Computed values

formula	case	functional	remark	result
O-transfer step from adsorbed CCCHCO to the Ir(100) surface, CCCHCO* → CCHCC* + O*	-	rev-vdW-DF2	this method missed its lab check	activation barrier from the adsorbed reactant 1.19 eV
elementary step Rh(CH2CHCH2)3* → Rh(CH2CHCH2)2(CH2CHCH)* + H* on CH2CHCH2-covered Rh(211) with 2.2 preadsorbed CH2CHCH2 per nm²	A = 1.78 nm²	r²SCAN+rVV10//rev-vdW-DF2	the same calculation in rev-vdW-DF2 missed its lab check on clean surfaces' barriers; the slab's lower magnetic state isn't used	activation barrier from the adsorbed reactant 0.35 eV; energy of the transition state relative to the gas-phase reactant -2.44 eV; energy of the transition state less that on the clean surface, both relative to the gas 2.01 eV
the reaction CH3N(CH2)CH2* → CH2N(CH2)CH2* + H* on Pt(111)	-	RPBE//rev-vdW-DF2	-	activation barrier from the adsorbed reactant 0.75 eV
the reaction CH3CC* → CH2CC* + H* on Al-terminated D023-ZrAl3(110)	-	optB88-vdW//rev-vdW-DF2	the same calculation in rev-vdW-DF2 missed its lab check	activation barrier from the adsorbed reactant 1.16 eV
formation of NO* and N* from N2O* on the Ru(0001) slab with Cp preadsorbed at a surface density of 1.9 nm⁻²	A = 1.59 nm²	r²SCAN+rVV10//rev-vdW-DF2	the same calculation in rev-vdW-DF2 missed its lab check on clean surfaces' barriers	activation barrier from the adsorbed reactant 0.19 eV; reverse activation barrier from the separately adsorbed products 2.27 eV; energy of the transition state relative to the gas-phase reactant -1.54 eV
CH3CNHCH(a) → CH3CNCH(a) + H(a) on CoSi2(110)-Co/Si	-	r²SCAN+rVV10//rev-vdW-DF2	the same calculation in rev-vdW-DF2 missed its lab check	activation barrier from the adsorbed reactant 1.49 eV
the reaction Rh(CH2CHCH2)(CO)2* → Rh(CO)2* + CH2CHCH2* on Si-terminated MnP-type RhSi(011) (axes b < a < c) precovered with 12.6 Si per nm²	1.58 nm² cell	r²SCAN+rVV10//rev-vdW-DF2	the same calculation in rev-vdW-DF2 missed its lab check on clean surfaces' barriers; an adsorbed state may be short-lived; the search may have missed a lower arrangement of the layer	activation barrier from the adsorbed reactant 0.33 eV
dissociation of adsorbed SiH3Cl into adsorbed SiH2Cl and H on the I-covered, Si-terminated NbSi2(10-12) surface (5.2 I nm⁻²)	A = 1.53 nm²	r²SCAN+rVV10//rev-vdW-DF2	the same calculation in rev-vdW-DF2 missed its lab check on clean surfaces' barriers; the saddle has no imaginary mode on a rigid slab; the layer rearranges into a higher form than its reference, and a lower one may exist; getting through the layer probably has a higher barrier	activation barrier from the adsorbed reactant 0.16 eV; reverse activation barrier from the separately adsorbed products 0.63 eV; energy of the transition state relative to the gas-phase reactant -0.31 eV
elementary step (CH3)3CNH2* → (CH3)3CNH* + H* on CH2CHCH2-covered Mo(110) with 2.7 preadsorbed CH2CHCH2 per nm²	A = 1.12 nm²	optB88-vdW//rev-vdW-DF2	the same calculation in rev-vdW-DF2 missed its lab check on clean surfaces' barriers; the barrier may be too high, as the path starts above the reactants' lowest state	activation barrier from the adsorbed reactant 0.89 eV; energy of the transition state less that on the clean surface, both relative to the gas 0.50 eV
the reaction C2H2* → CHC* + H* on Al-terminated Ni2Al3(10-11)	-	rev-vdW-DF2	this method missed its lab check	activation barrier from the adsorbed reactant 1.60 eV; energy of the transition state relative to the gas-phase reactant -1.31 eV
surface decomposition of SiFI2* to SiFI* + I* on the Si termination of Mo5Si3(110)	-	RPBE//rev-vdW-DF2	further bonds break past the saddle	activation barrier from the adsorbed reactant 0.03 eV
the reaction cyclo[CCCCHCHCH]* → CCHCHCHCC* on Si-terminated tetragonal WSi2(112) precovered with 14.5 Si per nm²	1.24 nm² cell	RPBE//rev-vdW-DF2	the surface itself rearranges; the layer rearranges into a lower form than its reference; the search may have missed a lower arrangement of the layer	activation barrier from the adsorbed reactant 2.30 eV
bond scission SiH4* → SiH3* + H* on Ni/Si-terminated NiSi(111) bearing 1.9 coadsorbed dimethylaminopropoxide (dmap) per nm²	1.54 nm² cell, dmap: 1-dimethylamino-2-propoxide	r²SCAN+rVV10//rev-vdW-DF2	the same calculation in rev-vdW-DF2 missed its lab check on clean surfaces' barriers; an adsorbed state may be short-lived; the layer has a lower arrangement that the search missed	activation barrier from the adsorbed reactant 0.41 eV
surface reaction Mo(NH2)(HI)I3(ads) → Mo(NH2)I3(ads) + HI(ads) on Mo/N-terminated β-Mo2N(001)	-	RPBE//rev-vdW-DF2	the program warned about an electronic state; only an estimate, as no saddle converged	activation barrier from the adsorbed reactant 0.06 eV
reaction H2* → 2 H* on CH3-precovered (8.9 nm⁻²), Al/Rh-terminated RhAl(110)	A = 1.01 nm²	rev-vdW-DF2	this method missed its lab check on clean surfaces' barriers; getting through the layer probably has a higher barrier	activation barrier from the adsorbed reactant 0.27 eV; reverse activation barrier from the separately adsorbed products 0.45 eV; energy of the transition state relative to the gas-phase reactant 0.21 eV
the reaction Hf(cyclo[CCHCHCHCH])CpCl* → HfCpCl* + cyclo[CCHCHCHCH]* on Hf/N-terminated HfN(100)	-	r²SCAN+rVV10//rev-vdW-DF2	the same calculation in rev-vdW-DF2 missed its lab check	activation barrier from the adsorbed reactant 1.16 eV
reaction SiH2I2* → SiH2I* + I* on Si-terminated tetragonal MoSi2(112) precovered with 3.6 (Cp) per nm²	A = 1.65 nm²	RPBE//rev-vdW-DF2	the layer rearranges into a higher form than its reference, and a lower one may exist; the search may have missed a lower arrangement of the layer; the reactant is unbound in this method, so this means little	activation barrier from the adsorbed reactant 1.98 eV
reaction Cu(CF3C(O)CC(CF3)O)(vtms)* → Cu(vtms)* + CF3C(O)CC(CF3)O* on Al/Cu-terminated θ-CuAl2(101)	vtms: vinyltrimethylsilane, SiC5H12	RPBE//rev-vdW-DF2	a bond is so stretched that an adsorbate may be little more than its pieces; the saddle has no imaginary mode on a rigid slab	activation barrier from the adsorbed reactant 0.06 eV
RuCl(CO)3* fragmentation step giving RuCl(CO)2* + CO* on a RuAl(110) slab with an Al/Ru mixed termination	-	optB88-vdW//rev-vdW-DF2	the same calculation in rev-vdW-DF2 missed its lab check	activation barrier from the adsorbed reactant 0.05 eV
surface decomposition of CH3CH(CH2)NC(CH3)NC(CH3)CH3* to CH3C(CH3)NC(CH3)NCH(CH2)CH2* + H* on the Al termination of NiAl(100)	-	rev-vdW-DF2	this method missed its lab check	activation barrier from the adsorbed reactant 1.14 eV
reaction CoCp2* → Co(cyclo[CCHCHCHCH])(Cp)* + H* on Co/Si-terminated CoSi(100) precovered with 2.6 N(CH3)2 per nm²	A = 1.56 nm²	optB88-vdW//rev-vdW-DF2	the same calculation in rev-vdW-DF2 missed its lab check on clean surfaces' barriers	activation barrier from the adsorbed reactant 0.39 eV; energy of the transition state less that on the clean surface, both relative to the gas 0.46 eV
hydrogen loss from adsorbed SiH3OCH(CH3)2 (SiH3OCH(CH3)2* → SiH2OCH(CH3)2* + H*) on the Si/Ti-terminated C54-TiSi2(131) slab with bulk axes a < b < c	-	RPBE//rev-vdW-DF2	the top lies below the separated reactants or products	activation barrier from the adsorbed reactant -0.01 eV; energy of the transition state relative to the gas-phase reactant -0.72 eV
reaction SiH3N(CH3)2* → SiH2N(CH3)2* + H* on Si-terminated NiSi2(111) precovered with 5.2 CH2CHCH2 per nm²	A = 1.15 nm²	rev-vdW-DF2	this method missed its lab check on clean surfaces' barriers; the surface itself rearranges; the layer has a lower arrangement that the search missed; the search may have missed a lower arrangement of the layer; the barrier may be too low, as DFT didn't follow the whole path	activation barrier from the adsorbed reactant 1.99 eV
surface step SiCl4* → SiCl3* + Cl* on the Ni termination of δ-Ni2Si(100) (cell axes b < a < c) covered beforehand with 3.8 SiCl per nm²	A = 1.05 nm²	r²SCAN+rVV10//rev-vdW-DF2	the same calculation in rev-vdW-DF2 missed its lab check on clean surfaces' barriers; the saddle is mainly another motion than the bond's breaking	activation barrier from the adsorbed reactant 0.40 eV; reverse activation barrier from the separately adsorbed products 1.62 eV
the reaction PtCl2(CO)2* → PtCl(CO)2* + Cl* on Si-terminated PtSi(011) (axes b < a < c) precovered with 17.7 Pt per nm²	1.58 nm² cell	r²SCAN+rVV10//rev-vdW-DF2	the same calculation in rev-vdW-DF2 missed its lab check on clean surfaces' barriers; the surface itself rearranges; an adsorbed state may be short-lived	activation barrier from the adsorbed reactant 0.24 eV
reaction Hf(CH3NCH2)(N(CH3)2)3* → Hf(N(CH3)2)3* + CH3NCH2* on Si-terminated HfSi(210) (axes b < c < a)	-	RPBE//rev-vdW-DF2	-	activation barrier from the adsorbed reactant 0.62 eV
reaction TiCpCl3* → TiCl3* + (Cp)* on Al-terminated γ-TiAl(110) precovered with 7.3 CH3 per nm²	A = 1.37 nm²	optB88-vdW//rev-vdW-DF2	the same calculation in rev-vdW-DF2 missed its lab check on clean surfaces' barriers; the surface itself rearranges; the layer rearranges into a lower form than its reference; the saddle has no imaginary mode on a rigid slab; the program warned about an electronic state; counts from the reactant's rearranged layer; a lower path may have been missed; DFT didn't follow the whole path	activation barrier from the adsorbed reactant 1.74 eV
the reaction Si2H6* → 2 SiH3* on Si-terminated TaSi2(10-12) precovered with 7.9 CH3O per nm²	1.53 nm² cell	rev-vdW-DF2	this method missed its lab check on clean surfaces' barriers; the surface itself rearranges; the layer rearranges into a lower form than its reference; an adsorbed state may be short-lived; it may split as it lands; the layer has a lower arrangement that the search missed; counts from the reactant's rearranged layer; the top may be too high, as its layer is in a higher form than the reactant's; the search may have missed a lower arrangement of the layer; may include a further rebuilding of the surface	activation barrier from the adsorbed reactant 1.91 eV
SiCl4(a) → SiCl3(a) + Cl(a) on Ti5Si3(0001)-Si/Ti	-	r²SCAN+rVV10//rev-vdW-DF2	the same calculation in rev-vdW-DF2 missed its lab check; run without spin, with rev-vdW-DF2's change with spin added; the program warned about an electronic state; the barrier may be too low, as DFT didn't follow the whole path	activation barrier from the adsorbed reactant 0.03 eV; energy of the transition state relative to the gas-phase reactant -2.28 eV
reaction Si3H8* → SiH3SiH2* + SiH3* on Si-terminated IrSi(011) (axes b < a < c) precovered with 5.1 F per nm²	A = 1.57 nm²	r²SCAN+rVV10//rev-vdW-DF2	the same calculation in rev-vdW-DF2 missed its lab check on clean surfaces' barriers; an adsorbed state may be short-lived; it may split as it lands; the surface itself rearranges; only an estimate, as no saddle converged; further bonds break past the saddle	activation barrier from the adsorbed reactant 0.11 eV